| Compound | Symmetry | System | Method | Remark | ΔE_sub [eV] |
|---|---|---|---|---|---|
| stannite Cu2SiTe4Zn | I-42m, No. 121 | point defect Na_Cu, site fraction 1/10 | TM | doubtful: it includes the strain energy of another functional's geometry | -0.80 |
| monoclinic As4Ga5Sb | Cm, No. 8 | point defect Al_Ga (site 2 of 5), site fraction 1/15 | r2SCAN | doubtful | -0.33 |
| hexagonal intermetallic CaCu2Ga3 | P6/mmm, No. 191 | point defect Au_Cu, site fraction 1/12 | HSE06 | - | -0.31 |
| tetragonal Al2Cu2IrPtTi2 | P-4m2, No. 115 | point defect Pb_Al, site fraction 1/8 | r2SCAN | - | 2.24 |
| orthorhombic Ba2Rh3PdSb4 (barium rhodium palladium antimonide) | C222, No. 21 | point defect Ge_Sb (site 2 of 3), site fraction 1/12 | SG4 | doubtful: it includes the strain energy of another functional's geometry | 0.32 |
| trigonal La3BiSe2 (lanthanum bismuth selenide) | P-3m1, No. 164 | point defect S_Se, site fraction 1/8 | HSE06 | - | -0.21 |
| monoclinic C3Hf8N4 | C2/m, No. 12 | point defect Ge_C (site 1 of 2), site fraction 1/6 | OFR2 | doubtful: it includes the strain energy of another functional's geometry | 4.34 |
| Zr3Ni4Si4 | Immm | Hf substituting for Zr (12-fold site), 1 in 9 | r2SCAN | - | 0.08 |